Calculations on an interstitial Cl atom in Ta2C (P-3m1, no. 164) (other low-energy position, Cl in place of a host C pushed off-site, Cl neighbors Ta ×6 and C ×1, Cl offset 0.22 Å from the nearest regular C lattice site) with PBEsol on rescaled r2SCAN geometries (remark: not checked against measurements; the lowest interstitial has a host atom off its site, which may take a high barrier to reach) yield a relative energy above the r2SCAN lowest-energy site, where Cl has 6 Ta nearest neighbors and host C atoms are relaxed off their lattice sites, no ZPE of 0.26 eV.

With PBEsol on rescaled r2SCAN geometries, we obtain for interstitial Ar in TiC (Fm-3m) (another low site, Ar takes a site of C and pushes that atom out, Ar next to 6 Ti and 12 C, host C displaced off the lattice sites, 0.04 Å from the nearest ideal C site) (remark: not checked against measurements; the lowest interstitial has a host atom off its site, which may take a high barrier to reach) an energy above the r2SCAN ground-state configuration (Ar coordinated by 6 Ti and 4 C, host C displaced from its lattice position, ZPE not included) of 0.05 eV.

Calculations on an interstitial S atom in Mo2C (Pbcn, no. 60) (other low-energy position, S in place of a host C pushed off-site, S neighbors Mo ×6 and C ×1, S offset 0.47 Å from the nearest regular C lattice site) with r2SCAN+rVV10 on rescaled r2SCAN geometries (remark: not checked against measurements; the lowest interstitial has a host atom off its site, which may take a high barrier to reach) yield a relative energy above the r2SCAN lowest-energy site, where S has 6 Mo nearest neighbors and host C atoms are relaxed off their lattice sites, no ZPE of 0.03 eV.

Calculations on an interstitial I atom in Al3Ni2 (P-3m1, no. 164) (another low-energy site, I coordinated by 6 Al and 4 Ni, host Al and Ni displaced off the lattice sites, 0.71 Å from the nearest ideal Al site) with r2SCAN+rVV10 on rescaled r2SCAN geometries (remark: not checked against measurements; the lowest interstitial has a host atom off its site, which may take a high barrier to reach) yield an energy above the r2SCAN ground-state configuration (I coordinated by 6 Ni and 6 Al, host Al displaced from its lattice position, ZPE not included) of 0.19 eV.